Computed values

MgCp2 adsorbed on bare RuAl(110), non-dissociative adsorption, θ = 1.00 nm⁻²
functional: r²SCAN+rVV10
remark: partly dissociated, with a bond stretched by over 18%; at best metastable, as a reacted form is lower in r2SCAN+rVV10
shortest bond from adsorbate Mg to surface Al: 3.01 Å
largest change in Mg-C bond length on adsorption: 1.522 Å
largest change in C-C bond length on adsorption: 0.026 Å
largest change in C-H bond length on adsorption: 0.026 Å